According to DFT-r2SCAN, the recoil ejection of MoH from the surface of initially adsorbate-free Mo(110) slab with H added at an areal density of 7.2 nm⁻² (outward-normal kick to the whole MoH group incl. shared ligands, 10 Mo-Mo, 1 Mo-H and 2 H-Mo bonds to the surface, Mo 1.11 Å below the highest atom, 0.84 nm² cell, 0 K) has a mean length of the Mo-Mo bonds anchoring it to the surface, before the kick of 2.87 angstrom, a pre-kick Mo-H surface-attachment bond length of 2.03 angstrom, a ⟨d(H-Mo)⟩ to the surface before the kick of 1.98 angstrom, an intragroup Mo-H bond length before the kick of 2.03 angstrom, a Q$_{Bader}$(group) before recoil of -0.23 e and a Bader effective charge of the struck molybdenum atom before momentum transfer of 0.20 e.